First-principles data

Formula	Symmetry	System	Theory	Remark	Result
orthorhombic intermetallic YScPd	Pnma, no. 62	-	WC	-	density of states within about 0.4 eV of the Fermi energy 1.099 states/eV per atom
monoclinic intermetallic La3Ag3Zn8	C2/m, no. 12	point defect Hf_La (site 1 of 2), 1/6 substitution	optPBE-vdW	-	density of states within about 0.4 eV of the Fermi energy 0.601 states/eV per atom
triclinic intermetallic PtCoGa	P-1, no. 2	-	r2SCAN meta-GGA	-	density of states within about 0.4 eV of the Fermi energy 0.470 states/eV per atom; spin polarisation near the Fermi level -29.39 %; largest local spin magnetic moment μ_spin 1.779 μB
tetragonal hafnium telluride Hf5Te4	I4/m, no. 87	-	HSE12	-	density of states within about 0.4 eV of the Fermi energy 0.439 states/eV per atom
orthorhombic intermetallic Pd2Au2Zn	Fmmm, no. 69	-	DFT (PBEsol)	-	density of states within about 0.4 eV of the Fermi energy 0.288 states/eV per atom
La2Cu4GeSb3	P-4m2	-	r2SCAN meta-GGA	-	density of states within about 0.4 eV of the Fermi energy 0.195 states/eV per atom
tetragonal intermetallic NbFe2Pd9	P4/mmm, no. 123	point defect V_Pd^{0} (site 1 of 4), 48-atom simulation cell	DFT (PBEsol)	not the ground state	density of states within about 0.4 eV of the Fermi energy 0.882 states/eV per atom; spin polarisation near the Fermi level -45.04 %; total spin magnetic moment of the cell 35.08 μB; largest local spin magnetic moment μ_spin 3.410 μB
orthorhombic intermetallic Mg6ZnGa	Fmmm, no. 69	point defect Sn_Mg (next to 2 Ga, 8 Mg and 2 Zn), 1/24 substitution	HSE06 hybrid DFT	-	density of states within about 0.4 eV of the Fermi energy 0.344 states/eV per atom
tetragonal ordered BaMg0.5Zn1.5Au2	P-4m2, no. 115	-	r2SCAN+D3(BJ)	-	density of states within about 0.4 eV of the Fermi energy 0.490 states/eV per atom
shandite-type Pd3Tl2S2	-	point defect Cd_Tl (8-fold site), 1/8 substitution	optB88-vdW	-	density of states within about 0.4 eV of the Fermi energy 0.502 states/eV per atom
tetragonal Be12Ti	-	-	r2SCAN meta-GGA	-	density of states within about 0.4 eV of the Fermi energy 0.191 states/eV per atom
hexagonal As1 Ga1 Hf4 N2	P-6m2, no. 187	point defect Ga_Hf^{0} (site 1 of 2), 32-atom simulation cell	MS-PBEl	-	density of states within about 0.4 eV of the Fermi energy 0.327 states/eV per atom
YZnRhGe2	I-4m2	neutral Y vacancy, 25-atom cell	r2SCAN+D3(BJ)-ATM	-	density of states within about 0.4 eV of the Fermi energy 0.483 states/eV per atom
tetragonal intermetallic Ti2AgAl5	P4/mmm, no. 123	point defect Hg_Al (next to 8 Al and 4 Ti), 1/20 substitution	HSE03	-	density of states within about 0.4 eV of the Fermi energy 0.333 states/eV per atom
rhombohedral intermetallic La2Ir3Ga	R-3m, no. 166	-	HSE06 hybrid DFT	-	density of states within about 0.4 eV of the Fermi energy 0.372 states/eV per atom
cubic cobalt iron silicide Co2FeSi	Fm-3m, no. 225	point defect Pt_Fe, with 12.5% platinum	optB86b-vdW	-	density of states within about 0.4 eV of the Fermi energy 1.048 states/eV per atom; spin polarisation near the Fermi level -61.84 %; total spin magnetic moment of the cell 38.68 μB; largest local spin magnetic moment μ_spin 2.761 μB